Simulation summary

1. intermetallic Ba<sub>2</sub>CdIn (space group Fm-3m), (110) slab: DFT-r2SCAN non-dissociative NH<sub>3</sub> adsorption energy with the r2SCAN functional -0.60 eV
2. calcium ruthenium oxide (CaRuO<sub>4</sub>) (space group Pbcn), (010) slab: r2SCAN+rVV10 surface formation energy 0.86 J m⁻²
3. La<sub>8</sub>O<sub>8</sub>NS<sub>2</sub>F (space group P2/m): DFT-r2SCAN compression modulus 107 GPa
4. copper cobalt telluride (CuCo<sub>5</sub>Te<sub>8</sub>) (space group F-43m): DFT-r2SCAN net spin moment 0.14 Bohr magnetons per atom
5. iron cobalt boride (FeCo<sub>3</sub>B<sub>2</sub>) (space group Fmm2): DFT-r2SCAN calculated VBM–CBM gap 0.00 eV
6. manganese hafnium oxide (MnHfO<sub>3</sub>) (space group Ibca): r2SCAN+U shear modulus 68 GPa, Young's modulus 179 GPa
7. ordered NiGe<sub>0.75</sub>Si<sub>0.25</sub> (space group P2<sub>1</sub>/m), (210) slab, spin-unpolarized: DFT-r2SCAN WF 5.01 eV
8. chalcopyrite CuAlS2 (space group I-42d): r2SCAN+rVV10 net spin moment 0.00 Bohr magnetons per atom
9. Y2Sc2O (space group P4/mmm): r2SCAN+rVV10 formation energy -1.24 eV atom⁻¹
10. PbHfO4 (space group P2/c): DFT-r2SCAN density 9.57 g/cm3, formation energy with respect to competing phases 27 meV atom⁻¹, atomization energy per atom 5.78 eV atom⁻¹
11. RbSbTe<sub>2</sub> (space group R-3m): r2SCAN+rVV10 formation energy -0.61 eV atom⁻¹
12. MgHg2Cd8RhS12 (space group P1): r2SCAN+rVV10 density 5.12 g/cm3, formation energy with respect to competing phases 102 meV atom⁻¹, atomization energy per atom 3.02 eV atom⁻¹
13. strontium copper oxide (Sr<sub>2</sub>CuO<sub>3</sub>) (space group Immm), (001) slab: r2SCAN+U surface formation energy 0.69 J m⁻²
14. BaLu2Se4 (space group Cmcm): DFT-r2SCAN formation energy -2.20 eV atom⁻¹
15. intermetallic LiTb<sub>4</sub>Ni (space group F-43m): DFT-r2SCAN (remark: 4f moments left out) net spin moment 0.00 Bohr magnetons per atom
16. cesium strontium nitride (CsSr<sub>5</sub>N<sub>10</sub>) (space group Cmmm): r2SCAN+rVV10 highest magnetic moment on any atom 0.25 Bohr magnetons, magnetisation μ<sub>0M</sub> 0.00 T, magnitude of the spin polarization at the Fermi level 0.00 %